| Crystal | System | Method | Remark | C-13 Fermi-contact coupling constant of the atom with the highest spin density, charge state -1 [MHz] |
|---|---|---|---|---|
| Si vacancy with added H near the interface of SiO2 on the polar faces of 4H-SiC | 3.2 Å deep in 4H-SiC, interface 1, Si-face (0001) 4H-SiC/SiO2 | HSE06 | one site in one model; this method missed its lab check | 52.9 |